Computed values

## surface dissociation step H2(ad) → 2 H(ad) on iridium(211) with a pre-existing hydrogen coverage of 9.1 atoms per nm², 1.09 nm² surface supercell
harmonic transition-state theory on optB88-vdW//rev-vdW-DF2 results
remark: the same calculation in rev-vdW-DF2 missed its lab check on clean surfaces' barriers; a stray imaginary mode, so a lower structure may lie near; the saddle is mainly another motion than the bond's breaking
base-10 logarithm of the forward reaction rate constant in s⁻¹ at 200 °C: 9.4
base-10 logarithm of the forward reaction rate constant in s⁻¹ at 300 °C: 9.7
base-10 logarithm of the forward reaction rate constant in s⁻¹ at 400 °C: 9.8
log10(k_rev/s⁻¹) at 300 °C, per site at unit coverages: 7.7
log10 of the reactive sticking coefficient at 300 °C, neglecting site blocking by the layer: -1.1